Computed values

Sm2Mo4O15 [P-1] by r²SCAN (remark: 4f levels left out) -> calculated band gap 2.9 eV
BiF₄ [I4₁/amd, #141] by r²SCAN -> shear modulus 22.4 GPa, Young's modulus 59.0 GPa, Poisson ratio 0.32, density 6.64 g/cm³, hydrostatic bulk modulus 38.7 GPa, universal anisotropy index 3.1
AuBrF2 [C2/m] by r²SCAN+rVV10 shifted to the HSE06 gap -> refractive index at 589 nm (at 35° from a) 1.66, refractive index at 589 nm (at 49° from c) 2.43, refractive index at 589 nm (along b) 2.51
BaAmCl6 [R-3] by r²SCAN+rVV10 -> site moments (Am) 5.12 μB, site moments (Cl) -0.07 μB
SrMgAu₂Ge [Imm2, #44] by r²SCAN -> states at Fermi level with spin-orbit coupling 0.45 per eV per atom
Ni2AuAl2 [P4/mbm] by r²SCAN -> nearest neighbours (Ni–Al) 2.43 Å, nearest neighbours (Ni–Au) 2.70 Å
CrFe₂Pd₉ [P4/mmm, #123] by r²SCAN -> mean Bader basin volume (Cr) 10.9 Å³, mean Bader basin volume (Fe) 10.7 Å³, mean Bader basin volume (Pd) 15.8 Å³
KCm2F8 [C2/m] by r²SCAN -> formation energy with spin-orbit coupling -3.768 eV/atom, states at Fermi level with spin-orbit coupling 0.75 per eV per atom
CaZr₄Se₈ [R3̄m, #166] by r²SCAN+rVV10 -> mean Bader basin volume (Ca) 13.4 Å³, mean Bader basin volume (Zr) 13.7 Å³, mean Bader basin volume (Se) 33.4 Å³
MgZnMoO₄ [Imma, #74] by HSE06 -> sizes of the largest moments within atomic spheres (Mo) 1.01 μB
PmTb₄N₅ [I4/m, #87] by r²SCAN -> mean electron effective mass 0.17 electron masses
NaVH₃BP₂O₁₀ [C2/c, #15] by HSE06 -> calculated band gap 3.5 eV
LaYPdSe3 [P21/m] by r²SCAN -> mean electron effective mass 0.41 electron masses
Li₂CeCu₂S₄ [C2/m, #12] by r²SCAN -> mean Bader basin volume (Li) 4.3 Å³, mean Bader basin volume (Ce) 17.9 Å³, mean Bader basin volume (Cu) 13.1 Å³, mean Bader basin volume (S) 29.4 Å³
YMnInS₃ [Pnma, #62] by r²SCAN shifted to the HSE06 gap -> refractive index at long wavelengths 2.92, electronic permittivity 8.50, refractive index at 589 nm 3.52, birefringence at long wavelengths 0.199, birefringence at 589 nm 0.488, onset of direct absorption at 1 per μm 1.86 eV
HfTaMn [Imma, #74] by r²SCAN -> permittivity at 633 nm (ε1) 4.4, permittivity at 633 nm (ε2) 31